ordered Cd0.25Zn0.75Se (#160), (11-20)-plane biaxial strain: -1.2%
functional: PET-OMAD-S (machine-learned potential)
lowest q = 0 optical phonon frequency ν_opt (minus sign if imaginary): 32.21 cm⁻¹

TiMo2Se6 (#156)
functional: HSE06+D3(BJ)
lowest q = 0 optical phonon frequency ν_opt (minus sign if imaginary): 29.31 cm⁻¹

HfZrRu2Sb2 (#115)
functional: r2SCAN meta-GGA
lowest q = 0 optical phonon frequency ν_opt (minus sign if imaginary): 88.17 cm⁻¹

SrAg4Sb2 (#166), +3% [11-20] uniaxial strain, lateral dimensions fixed
functional: PET-OMat-S (machine-learned potential)
lowest q = 0 optical phonon frequency ν_opt (minus sign if imaginary): 23.11 cm⁻¹

Zr3NiAuCuAl3 (P-6)
functional: GGA-PBEsol
lowest q = 0 optical phonon frequency ν_opt (minus sign if imaginary): 105.4 cm⁻¹

Na2PtO2 (#164)
functional: GGA-PBEsol
lowest q = 0 optical phonon frequency ν_opt (minus sign if imaginary): 120.6 cm⁻¹

Cd3N2 (#12), constrained to the Ca3N2 lattice
functional: GGA-PBEsol
lowest q = 0 optical phonon frequency ν_opt (minus sign if imaginary): -130.3 cm⁻¹

LaGe5 (#71), (100)-plane biaxial strain: +2.25%
functional: DFT-LDA
lowest q = 0 optical phonon frequency ν_opt (minus sign if imaginary): 75.62 cm⁻¹

NaBaSF (#129)
functional: r²SCAN+D3(BJ)
lowest q = 0 optical phonon frequency ν_opt (minus sign if imaginary): 77.13 cm⁻¹
average high-frequency dielectric constant: 3.459
zero-frequency electronic refractive index (directional average): 1.860
ne − no: -0.065

ordered Cd0.2Zn0.8Te (#156), (0001)-plane biaxial strain: -1%
functional: r2SCAN meta-GGA
lowest q = 0 optical phonon frequency ν_opt (minus sign if imaginary): 15.46 cm⁻¹
average high-frequency dielectric constant: 7.641
zero-frequency electronic refractive index (directional average): 2.764

LaCu2Zn2 (#139), (110)-plane biaxial strain: +2%
functional: HSE06 hybrid DFT
lowest q = 0 optical phonon frequency ν_opt (minus sign if imaginary): 92.98 cm⁻¹

HfZr2S2Se4 (#156), under 1.5 GPa pressure
functional: r²SCAN+D3(BJ)
lowest q = 0 optical phonon frequency ν_opt (minus sign if imaginary): 25.19 cm⁻¹